Simulation summary

(001) slab of ZrO2 in the polar orthorhombic Pca2_1 phase between the NiO2 faces of shorted LaNiO3(001) electrodes, 8 cation planes thick, cubic perovskite LaNiO3 strained to fit the film, abrupt single-domain model, polarization counted from cubic fluorite by PBEsol with a finer k-mesh on r2SCAN+rVV10 geometries (remark: the same calculation in r2SCAN+rVV10 missed its lab check; the electrode is strained by up to 5.7%; an electrode reconstructed; carriers spilled into the film in r2SCAN+rVV10, so barriers and fields reflect a pinned band edge, not the interface; includes any change in the interface's bonding) => electron barrier with polarization pointing away from the electrode minus that with it pointing toward the electrode 0.23 eV
a shorted capacitor of tetragonal (P4mm) PbTiO3 (001) between Pt(001) electrodes, 17 cation planes thick, ending in PbO, fcc Pt strained to fit the film, abrupt single-domain model, with Ca in place of all the outermost cations at its top interface, at the top electrode by PBEsol on r2SCAN+rVV10 geometries (remark: the same calculation in r2SCAN+rVV10 missed its lab check; carriers spilled into the film in r2SCAN+rVV10, so barriers and fields reflect a pinned band edge, not the interface; includes any change in the interface's bonding) => electron barrier with polarization pointing away from the electrode minus that with it pointing toward the electrode 1.62 eV
a shorted capacitor of wurtzite AlN (0001) between Al(110) electrodes, 8 cation planes thick, fcc Al strained to fit the film, abrupt single-domain model by RPBE on r2SCAN+rVV10 geometries (remark: the same calculation in r2SCAN+rVV10 missed its lab check; includes any change in the interface's bonding) => electron barrier with polarization pointing away from the electrode minus that with it pointing toward the electrode -0.05 eV
short-circuited Ag/BaTiO3/Ag heterostructure (tetragonal P4mm film, all layers (001)-oriented), 17 cation planes thick, ending in TiO2, fcc Ag strained to fit the film, abrupt single-domain model by PBEsol on r2SCAN+rVV10 geometries (remark: the same calculation in r2SCAN+rVV10 missed its lab check; sensitive to the k-mesh; sensitive to spin; carriers spilled into the film in r2SCAN+rVV10, so barriers and fields reflect a pinned band edge, not the interface; includes any change in the interface's bonding) => electron barrier with polarization pointing away from the electrode minus that with it pointing toward the electrode 0.06 eV
a shorted capacitor of polar (Pca21) ZrO2 (111) between N-ended VN(111) electrodes, 6 cation planes thick, rock-salt VN strained to fit the film, abrupt single-domain model, polarization counted from cubic fluorite by spin-polarized r2SCAN+rVV10 on geometries relaxed without spin (remark: the same calculation in r2SCAN+rVV10 missed its lab check; the electrode is strained by up to 6.5%; an electrode reconstructed; includes any change in the interface's bonding) => electron barrier with polarization pointing away from the electrode minus that with it pointing toward the electrode -0.39 eV
short-circuited TiN(111)/Hf0.5Zr0.5O2(001)/TiN(111) capacitor with a polar Pca2_1 film and Ti-terminated electrodes, 8 cation planes thick, ordered alloy, rock-salt TiN strained to fit the film, abrupt single-domain model, polarization counted from cubic fluorite, with 1 O removed for each outermost cation at its top interface, at the top electrode by PBEsol with a finer k-mesh on r2SCAN+rVV10 geometries (remark: the same calculation in r2SCAN+rVV10 missed its lab check; a band edge is near the Fermi level in r2SCAN+rVV10, so carriers may spill into the film; includes any change in the interface's bonding) => electron barrier with polarization pointing away from the electrode minus that with it pointing toward the electrode 0.71 eV
short-circuited TaC(111)/ZrO2(001)/TaC(111) capacitor with a polar Pca2_1 film and Ta-terminated electrodes, thickness: 8 cation planes, electrodes: TaC (B1) strained to the film, model: abrupt single-domain, P reference: cubic fluorite by spin-polarized r2SCAN+rVV10 on geometries relaxed without spin (remark: the same calculation in r2SCAN+rVV10 missed its lab check; includes any change in the interface's bonding) => electron barrier with polarization pointing away from the electrode minus that with it pointing toward the electrode -0.60 eV
ferroelectric orthorhombic (Pca2_1) HfO2(001) sandwiched between IrAl(110) electrodes under short-circuit conditions, single-domain slab with 8 cation planes, IrAl in the CsCl structure strained to fit it, atomically abrupt interfaces, polarization measured from the cubic fluorite structure by LDA on r2SCAN+rVV10 geometries (remark: the same calculation in r2SCAN+rVV10 missed its lab check; sensitive to the k-mesh; includes any change in the interface's bonding) => electron barrier with polarization pointing away from the electrode minus that with it pointing toward the electrode 0.00 eV
short-circuited TiC(111)/Hf0.5Zr0.5O2(001)/TiC(111) capacitor with a polar Pca2_1 film and Ti-terminated electrodes, 8 cation monolayers, chemically ordered, rocksalt TiC epitaxially strained to the ferroelectric, atomically sharp interfaces, monodomain, P referenced to the Fm-3m fluorite phase by PBEsol with a finer k-mesh on r2SCAN+rVV10 geometries (remark: the same calculation in r2SCAN+rVV10 missed its lab check; includes any change in the interface's bonding) => electron barrier with polarization pointing away from the electrode minus that with it pointing toward the electrode 0.19 eV
ferroelectric orthorhombic (Pca2_1) ZrO2(001) sandwiched between IrAl(110) electrodes under short-circuit conditions, single-domain slab with 8 cation planes, IrAl in the CsCl structure strained to fit it, atomically abrupt interfaces, polarization measured from the cubic fluorite structure by PBEsol on r2SCAN+rVV10 geometries (remark: the same calculation in r2SCAN+rVV10 missed its lab check; sensitive to the k-mesh; includes any change in the interface's bonding) => electron barrier with polarization pointing away from the electrode minus that with it pointing toward the electrode -0.11 eV
short-circuited Mo(110)/ZrO2(001)/Mo(110) capacitor with a polar Pca2_1 film, t = 6 cation planes, Mo (bcc) strained to film, abrupt, single-domain, P relative to Fm-3m fluorite by PBEsol on r2SCAN+rVV10 geometries (remark: the same calculation in r2SCAN+rVV10 missed its lab check; the film is so thin that its interfaces distort its middle; includes any change in the interface's bonding) => electron barrier with polarization pointing away from the electrode minus that with it pointing toward the electrode 0.10 eV
zero-bias junction of w-ZnO(0001) with N-terminated NbN(111) on both sides, sharp-interface monodomain model, 8 cation planes, NbN (NaCl prototype, Fm-3m) strained to the film's in-plane cell by r2SCAN+rVV10 (remark: this method missed its lab check; an electrode reconstructed; sensitive to the k-mesh; carriers spilled into the film in r2SCAN+rVV10, so barriers and fields reflect a pinned band edge, not the interface; includes any change in the interface's bonding) => electron barrier with polarization pointing away from the electrode minus that with it pointing toward the electrode -0.55 eV, change in electron barrier height on polarisation reversal (away from the electrode minus towards it, rescaled to a thick film) -0.54 eV, effective screening length λ_eff -0.028 Å
zero-bias junction of w-Al0.67Sc0.33N(0001) with C-terminated TaC(111) on both sides, 8-cation-plane alloy slab with ordered zigzag chains of the minor cation, TaC in the NaCl structure epitaxially strained to the slab, atomically abrupt contacts, no domain walls by RPBE on r2SCAN+rVV10 geometries (remark: the same calculation in r2SCAN+rVV10 missed its lab check; includes any change in the interface's bonding) => electron barrier with polarization pointing away from the electrode minus that with it pointing toward the electrode -0.37 eV
short-circuited TiB2(0001)/Hf0.5Zr0.5O2(001)/TiB2(0001) capacitor with a polar Pca2_1 film and B-terminated electrodes, monodomain ordered-alloy ferroelectric 8 cation layers thick, AlB2-type TiB2 constrained to its in-plane lattice, abrupt interfaces, polarization with respect to Fm-3m fluorite by r2SCAN+rVV10 (remark: this method missed its lab check; includes any change in the interface's bonding) => electron barrier with polarization pointing away from the electrode minus that with it pointing toward the electrode -0.63 eV, change in electron barrier height on polarisation reversal (away from the electrode minus towards it, rescaled to a thick film) -0.51 eV, effective screening length λ_eff -0.042 Å
shorted TiN/PbTiO3/TiN ferroelectric capacitor (tetragonal P4mm film, all layers (001)-oriented), 16 cation planes thick, ending in TiO2 below and PbO above, rock-salt TiN strained to fit the film, abrupt single-domain model, at the top electrode by PBEsol with a finer k-mesh on r2SCAN+rVV10 geometries (remark: the same calculation in r2SCAN+rVV10 missed its lab check; the electrode is strained by up to 8.1%; sensitive to the k-mesh; carriers spilled into the film in r2SCAN+rVV10, so barriers and fields reflect a pinned band edge, not the interface; includes any change in the interface's bonding) => electron barrier with polarization pointing away from the electrode minus that with it pointing toward the electrode 0.21 eV
short-circuited SrRuO3/BaTiO3/SrRuO3 (001) capacitor with a tetragonal P4mm film and SrO-terminated electrodes, 17 cation planes thick, ending in TiO2, cubic perovskite SrRuO3 strained to fit the film, abrupt single-domain model, with Hf in place of all the outermost cations at its top interface, at the bottom electrode by LDA on r2SCAN+rVV10 geometries (remark: the same calculation in r2SCAN+rVV10 missed its lab check; a band edge may be pinned at the Fermi level; includes any change in the interface's bonding) => electron barrier with polarization pointing away from the electrode minus that with it pointing toward the electrode 0.70 eV